DFT results

When a freestanding sheet of InGeS3 (space group C2/m) (2 monolayers) is calculated with PBEsol+D3(BJ), the calculated min. direct gap is 0.996 eV.
We ran HSE06+D3 on ordered In0.875Ga0.125Se (space group R3m) and found that its calculated min. direct gap is 1.266 eV.
We ran DFT-HSE06 on the (110) surface of Ga2SiSe (space group I-42d) (6.0 Å film) and found that its calculated min. direct gap is 0.895 eV.
When the (100) surface of YAgSe2 (space group P-421m) (6.6 Å film) is calculated with TASK, the calculated min. direct gap is 3.567 eV.
We ran HSE06+D3 on a freestanding sheet of ordered In0.5Ga0.5Se (space group C2/m) (2 monolayers) and found that its calculated min. direct gap is 2.143 eV.
When the (010) surface plane of Pt3SSe3Te2 (space group Cm) (slab thickness = 3.9 Å) is calculated with DFT-HSE06, the calculated min. direct gap is 1.712 eV.
When the (11-20) surface of RbNbCl6 (space group R-3m) (9.6 Å film) is calculated with r²SCAN+rVV10, the calculated min. direct gap is 2.420 eV.
When a thin (11-20)-oriented layer of Rb3HCl2 (~9 Å thick ({110} of the parent cubic lattice), outermost Rb replaced by Tl) is calculated with DFT-HSE06, the calculated min. direct gap is 3.722 eV.